Computed values

formula  symmetry  system  method  mixing energy [meV/atom]  interaction parameter [eV per shared site]  density [g/cm³]  volume above Vegard's law [%]
AgAlₓGa₁₋ₓSe₂ (x = 0.125)  I-42d, No. 122  disordered solid solution  r2SCAN meta-GGA  0.3  0.013  5.52  0.0
BaₓPb₁₋ₓTiO₃ (x = 0.095)  P4mm, No. 99  disordered solid solution  r2SCAN meta-GGA  1.3  0.073  7.45  -0.1
ZnGeₓSi₁₋ₓAs₂ (x = 0.107)  I-42d, No. 122  disordered solid solution  r2SCAN meta-GGA  0.4  0.018  4.77  0.0